Formula & Space group & System & Method & Remark & Result \\
\hline
(110) face of bare molybdenum & - & ordered monolayer of the thiol C11H24S (R-SH → RS* + ½ H2, R = undecyl), 4.09 molecules per nm², 2 per cell & rev-vdW-DF2 & not checked against measurements & grafting energy per molecule from the vapour onto the ungrafted surface (favourable when negative) -3.33 eV; energy change per unit area on reaction of the gas with the uncoated surface (negative if energy is released) -13.6 eV/nm²; Φ_bare 4.83 eV \\
amorphous InGaZnO4 & - & In atom (bonded to 6 O; 2.80 Å from the defect) at interstitial H (charge -1; as a hydroxyl; nearest metals Zn at 2.4 Å, Ga at 2.7 Å, In at 2.8 Å, In at 2.9 Å and Zn at 3.3 Å) & r²SCAN & such values missed their lab check, which had only other elements; a learned potential made the glass; metals trap two of the electrons, and in HSE06 such forms are almost never as stable as charge +1; includes a lasting rearrangement of the glass & C_Q(¹¹⁵In) 151 MHz; η (EFG) 0.82 \\
the gas-phase dissociation W(NtBu)(NMe2)2⁺ → W(NMe2)2 + NtBu⁺ (rearranged) & - & - & ωB97M-V//ωB97X-D3(BJ) & not checked against measurements; a ground state's spin is unsure & E_diss at 0 K 5.93 eV \\
amorphous In-Ga-Zn oxide (In:Ga:Zn = 3:1:1) & - & O atom (bonded to 4 In and 1 Ga; to 3 In and 1 Ga without the defect; 3.44 Å from the defect) at interstitial H (charge +1; as a hydroxyl; nearest metals In at 2.5 Å, Zn at 2.6 Å, In at 2.8 Å, In at 2.8 Å and Zn at 2.8 Å) & r²SCAN & not checked against measurements; a learned potential made the glass; includes a lasting rearrangement of the glass; without the cell's charged background, about 0.2 eV higher per unit of positive charge; with the core hole its sign may differ & initial-state ΔBE(O 1s) vs. the O mean in the defect-free film -0.01 eV; ΔE_B(O 1s, initial state) with respect to the same site in the defect-free cell 0.13 eV \\
the gas-phase reaction HfCl4 + Si(OSiH3)3 → HfCl3 + SiCl(OSiH3)3 & - & second reactant: a molecular model of an E′ centre, which is a threefold Si with an unpaired electron; surface modeled: silica & transition-state theory with Eckart tunneling on ωB97M-V//ωB97X-D3(BJ) & not checked against measurements; another of the model's groups binds in the highest saddle, which may lie too low; overstated, as the saddle lies below the reactants; strong spin-orbit coupling is left out & common logarithm of the high-pressure limiting rate coefficient in cm³ molecule⁻¹ s⁻¹ at 100 °C -14.0; common logarithm of the high-pressure limiting rate coefficient in cm³ molecule⁻¹ s⁻¹ at 200 °C -14.5; common logarithm of the high-pressure limiting rate coefficient in cm³ molecule⁻¹ s⁻¹ at 300 °C -14.7; common logarithm of the high-pressure limiting rate coefficient in cm³ molecule⁻¹ s⁻¹ at 400 °C -14.9 \\
MgAlSi & Pnma & - & RPBE + Boltzmann transport & the same calculation in r2SCAN missed its lab check & EMFP at 295 K, ∥ a (ρλ product / phonon-limited resistivity) 10.1 nm; electron mean free path in the b direction at 295 K, as the ρλ product over the electron-phonon resistivity 11.6 nm; electron mean free path λ along c at 295 K, from the ρλ product and the phonon-limited resistivity 11.2 nm; current-weighted electron MFP along a at 295 K 11.0 nm; current-weighted electron mean free path along the b axis at 295 K 12.3 nm; c-axis electron mean free path at 295 K (current-weighted average) 12.3 nm \\
Br2 adsorbed on Cl-terminated Si(100)-(2×1) with one Cl per dimer atom & - & coverage 0.85 per nm², intact & r2SCAN+rVV10 & - & surface deformation energy 0.00 eV; adsorbate contribution to the deformation energy 0.00 eV; adsorbate-surface interaction energy E_int at the adsorbed geometry -0.21 eV; non-local dispersion part of the adsorption energy -0.14 eV; change in zero-point energy upon adsorption 0.01 eV; highest harmonic vibrational frequency of the adsorbate 323 cm⁻¹ \\
near-interfacial nitrogen vacancy in the Al2O3/GaN(0001) system & - & 1.5 Å into the GaN from interface 1, the Ga face, (0001), of GaN against Al2O3, at a site bonded to 4 Ga & HSE06 & one site in one model; a metastable level; the defect moves or rebonds away from this site; includes a wider rearrangement of the stack; not converged with the cell's size; this method missed its lab check & ε(+3/+2) − E_VBM, GaN 2.05 eV; trap level (+3/+2) below E_C of GaN 1.16 eV; (+3/+2) charge transition level above the VBM of amorphous Al2O3 2.46 eV; (+3/+2) charge transition level below the CBM of amorphous Al2O3 2.98 eV \\
wurtzite gallium nitride & - & Nb_Ga defect, net spin 1 μB at charge +1 and 2 μB at charge 0 & DD-r2SCAN & such values missed their lab check & vertical defect-to-conduction-band transition energy, initial charge 0 1.17 eV; E_em^vert (h⁺ capture, initial q = 0) 2.52 eV \\
In-Ga-O in the amorphous phase (In:Ga at. ratio 3:1) & - & O atom (bonded to 2 In and 1 Ga; 3.76 Å from the defect) at an O vacancy (charge +2; the missing O was bonded to 3 In; nearest metals In at 2.3 Å, In at 2.5 Å, In at 2.6 Å, In at 2.6 Å and Ga at 3.5 Å) & LAK on r2SCAN geometries & such values missed their lab check; a learned potential made the glass & electric quadrupole coupling constant C_Q of the O-17 nucleus -3.39 MHz \\
a-Si3N4 with 4.3 NH2/nm² and 4.3 NH/nm² & - & reaction Ru(tmm)(CO)3 → Ru(tmm)(CO)2* + CO (Ru(tmm)(CO)3 = tricarbonyl(trimethylenemethane)ruthenium) at a full inhibitor layer of butylamine (bound by BuNH2 → C4H11N*; 1.7 per nm²), less one molecule per cell,, 1.16 nm² cell, gas at 10 Pa & transition-state theory on HSE06-D3(BJ)//r2SCAN+rVV10 & not checked against measurements; its edge-sharing tetrahedra may be unusually reactive; one patch of a glass that a learned potential made; other bonds change too; the slab has a lower form; with estimated vibrations & E_A (Arrhenius) for volatile product desorption at 250 °C 0.17 eV; log10 k_des (k_des in s⁻¹) for the gaseous product at 250 °C 12.6 \\
hexagonal molybdenum phosphide & - & - & r2SCAN + Boltzmann transport with electron-phonon scattering & this method missed its lab check & electrical resistivity due to phonon scattering at 295 K, current along a 12.2 μΩ·cm; ρ_c(295 K), phonon-limited 8.99 μΩ·cm; phonon-limited ρ (295 K, from direction-averaged σ) 10.9 μΩ·cm; electron mean free path λ at 295 K, from the ρλ product and the phonon-limited resistivity 10.5 nm \\
the reaction AlI2* → AlI* + I* on Al/Ni-terminated NiAl(110) & - & - & harmonic transition-state theory on r2SCAN+rVV10//rev-vdW-DF2 & the same calculation in rev-vdW-DF2 missed its lab check on barriers & log10 of the forward rate constant in s⁻¹ at 200 °C 11.5; log10 of the forward rate constant in s⁻¹ at 300 °C 11.6; log10 of the forward rate constant in s⁻¹ at 400 °C 11.7; log10 k_b (s⁻¹ per site, unit coverages) at 300 °C 9.6 \\
gas-phase reaction Ni(Me-amd)2 → Ni(CH3NCNCH3)(Me-amd) + CH3 & - & Me-amd: N,N'-dimethylacetamidinate & a collision-limit estimate on ωB97M-V//PBE0-D3(BJ) with Lindemann falloff & not checked against measurements & log₁₀ k_ub (s⁻¹), upper bound at T = 300 °C and p(N2) = 100 Pa -10.7 \\
isolated Ru adatom at the B-type step (triangular microfacet) on Ir(111) & - & - & PBEsol & functionals disagree on its spin & adatom energy at the step bottom relative to the terrace -1.080 eV \\
bare cobalt(0001) & - & MoO2Cl2 adsorbed on a full inhibitor layer of acetic acid (bound by AcOH → C2H3O2* + ½ H2; 6.8 per nm²), less one molecule per cell,, 1.47 nm² cell & r2SCAN+rVV10 & not checked against measurements; the inhibitors move aside, over an unknown barrier & adsorption energy of the intact molecule, negative when bound -1.68 eV \\